Formula  Symmetry  Case  Functional  Photon energy at which the absorption coefficient reaches 10 μm⁻¹ [eV]  Reflectivity at 589 nm [%]  Real refractive index (589 nm)  Extinction coefficient κ (λ = 589 nm)  Real refractive index (193 nm)  Extinction coefficient κ (λ = 193 nm)
AuS₂Cl  C222₁, orthorhombic  under uniaxial strain of +1% in the [100] direction, other dimensions fixed  HSE06+D3  1.988  37.16  3.914  0.875  2.153  0.819
Y₂TaNbO₈  P2, monoclinic  -  GGA-PBEsol  4.281  16.59  2.374  0.000  2.486  1.006